Compound	Space group	Theory	Remark	Result
TlGeRuO6	P312	r²SCAN	-	average spin moment ms per Ru site including the moments it induces 2.82 Bohr magnetons
monoclinic zinc gallium vanadium oxide (ZnGaVO₄)	C2/m	r2SCAN+U	Some of its fitted couplings may be false, so none of these values can be relied on	average spin moment ms per V site including the moments it induces 2 Bohr magnetons
tetragonal strontium nickel ruthenium arsenide (SrNiRuAs₂)	I-4m2	r²SCAN	-	average spin moment ms per Ni site including the moments it induces 0.49 Bohr magnetons
hexagonal V₂CSb	P6₃/mmc	r²SCAN	With all its spins parallel, the crystal lies 24 meV per spin above this order in r2SCAN, which is far less than in the model. So its spins don't follow the model, and none of these values can be relied on	average spin moment ms per V site including the moments it induces 0.79 Bohr magnetons
rhombohedral cesium iridium fluoride (CsIrF₆)	R-3	r²SCAN	-	average spin moment ms per Ir site including the moments it induces 2 Bohr magnetons
orthorhombic manganese ruthenium silicide (MnRuSi₂)	Pmma	r²SCAN	-	average spin moment ms per Mn site including the moments it induces 0.66 Bohr magnetons
tetragonal VCrMn₂ intermetallic	P4/mmm	r²SCAN	may be wrong, to judge by measurements	average spin moment ms per V site including the moments it induces 2.55 Bohr magnetons; average spin moment ms per Cr site including the moments it induces 3.15 Bohr magnetons; average spin moment ms per Mn site including the moments it induces 3.35 Bohr magnetons
monoclinic Rb₂WBr₄Cl₂	C2/m	r2SCAN+U+rVV10	-	average spin moment ms per W site including the moments it induces 2 Bohr magnetons
Ba2Mn(HPO4)2(H2PO4)2	P21/c	r2SCAN+U	-	average spin moment ms per Mn site including the moments it induces 5 Bohr magnetons
orthorhombic VZn₅ intermetallic	Cmmm	r²SCAN	-	average spin moment ms per V site including the moments it induces 1.88 Bohr magnetons
cubic radium lanthanum platinum oxide (Ra₂LaPtO₆)	Fm-3m	r²SCAN	-	average spin moment ms per Pt site including the moments it induces 0.99 Bohr magnetons
Li4MnNb2WO12	P1	r2SCAN+U	-	average spin moment ms per Mn site including the moments it induces 3 Bohr magnetons
orthorhombic lanthanum bismuth manganese oxide (LaBiMn₂O₆)	Pmc2₁	r2SCAN+U	-	average spin moment ms per Mn site including the moments it induces 4 Bohr magnetons
rhombohedral Mn(CO₃)₂	R-3	r2SCAN+U+rVV10	-	average spin moment ms per Mn site including the moments it induces 3 Bohr magnetons
triclinic palladium gold fluoride (PdAuF₅)	P-1	r²SCAN	-	average spin moment ms per Pd site including the moments it induces 1.9 Bohr magnetons
tetragonal vanadium nickel silicide (VNi₉Si₂)	P4/mmm	r²SCAN	-	average spin moment ms per V site including the moments it induces 0.20 Bohr magnetons
tetragonal GeVO₄	I4₁md	r2SCAN+U	-	average spin moment ms per V site including the moments it induces 1 Bohr magnetons
monoclinic MnGe₂O₆	C2/c	r2SCAN+U	-	average spin moment ms per Mn site including the moments it induces 3 Bohr magnetons
cubic rubidium chromium bromide (Rb₂CrBr₆)	Fm-3m	r²SCAN	-	average spin moment ms per Cr site including the moments it induces 2.64 Bohr magnetons
monoclinic calcium ruthenium fluoride (CaRuF₆)	C2/m	r2SCAN+rVV10	-	average spin moment ms per Ru site including the moments it induces 2 Bohr magnetons
Ti2MnSi2	P4/mbm	r²SCAN	-	average spin moment ms per Mn site including the moments it induces 2.16 Bohr magnetons
hexagonal tantalum cobalt silicide (Ta₂Co₃Si)	P6₃/mmc	r²SCAN	-	average spin moment ms per Ta site including the moments it induces 0.07 Bohr magnetons; average spin moment ms per Co site including the moments it induces 0.08 Bohr magnetons
Mg2CrSbO6	P21/m	r2SCAN+U	-	average spin moment ms per Cr site including the moments it induces 3 Bohr magnetons
monoclinic lanthanum magnesium technetium oxide (La₂MgTcO₆)	C2/m	r²SCAN	-	average spin moment ms per Tc site including the moments it induces 3 Bohr magnetons